First-principles data

With DFT-r2SCAN, we obtain for ScHfNO2 (I212121) (-1% biaxial strain in the (001) plane) a hole mass (harmonic mean over directions) of 0.947 m_e, an energy relative to the unstrained cell of 3.485 meV/atom and a mean in-plane stress, positive in tension of -4.385 GPa.
With vdW-DF-cx, we obtain for ordered AlTeCl0.5Br0.5 (Cm) a hole mass (harmonic mean over directions) of 0.498 m_e.
Calculations on Hg3Zn2S5 (I-4m2) with DFT-r2SCAN yield a hole mass (harmonic mean over directions) of 0.201 m_e.
With DFT-PBEsol, we obtain for ordered HgGa0.5Al0.5Cl2 (Cm) a hole mass (harmonic mean over directions) of 0.192 m_e, a shear modulus (Hill average) of 4.56 GPa, a Young's modulus (Hill average) of 12.06 GPa, a Poisson's ratio (Hill average) of 0.321, a longitudinal speed of sound in a polycrystal of 1.905 km/s and a transverse speed of sound in a polycrystal of 0.979 km/s.
With DFT-PBEsol, we obtain for Mg6SSeTe4 (P3m1) a hole mass (harmonic mean over directions) of 0.552 m_e.
Calculations on orthorhombic mercuric oxide (biaxial ε∥ = -1.6%, (010) plane) with r2SCAN+D3(BJ) (remark: doubtful) yield a hole mass (harmonic mean over directions) of 1.163 m_e.
With DFT-PBEsol, we obtain for Al2InVCa2S8 (P-42m) (remark: doubtful: the gap is so narrow that the bands may be inverted) a hole mass (harmonic mean over directions) of 1.171 m_e.
With DFT-PBEsol, we obtain for B2CSe (I-42d) (constrained to the B2CS lattice) a hole mass (harmonic mean over directions) of 0.340 m_e.